DFT results

## GaN, Sc_Ga–V_Ga, charge 0, spin 3/2, about Cs symmetry
DD-PBE0 on HSE06 geometries results
total gallium spin population: -0.03 electrons
total nitrogen spin population: 3.03 electrons
total scandium spin population: 0.00 electrons

## β-Ga₂O₃, Se_O, charge +3, spin 1/2, on the O site with 3 Ga at a mean 1.91 Å, about C1 symmetry
r2SCAN on HSE06 geometries results
remark: this charge is never the stable one
total gallium spin population: 0.03 electrons
total oxygen spin population: 0.43 electrons
total selenium spin population: 0.54 electrons